compound & case & theory & remark & result \\
\hline
non-crystalline InGaZnO$_4$ & O atom (bonded to 1 In and 2 Ga; 3.12 Å from the defect) at interstitial H (charge -1; as H on metal; nearest metals In at 1.8 Å, Zn at 2.0 Å, Ga at 2.9 Å, Ga at 3.0 Å and Ga at 3.2 Å) & r2SCAN & not checked against measurements; a learned potential made the glass; usually not the lowest form at this charge; includes a lasting rearrangement of the glass; without the cell's charged background, about 0.2 eV higher per unit of positive charge; with the core hole its sign may differ & initial-state O 1s binding-energy shift (relative to its element's mean in the defect-free film) -0.17 eV; initial-state O 1s binding-energy shift (relative to the same atom without the defect) -0.08 eV \\
Ga(NMe2)3 adsorbed on α-cristobalite SiO2(101) with 4.9 single silanols per nm² & coverage 0.61 per nm², intact & r2SCAN+rVV10 & at best metastable, as a reacted form is lower in r2SCAN+rVV10 & deformation energy of the surface 0.57 eV; deformation energy of the adsorbate 0.83 eV; interaction energy of the deformed adsorbate and surface -2.81 eV; nonlocal dispersion term of the adsorption energy -0.48 eV \\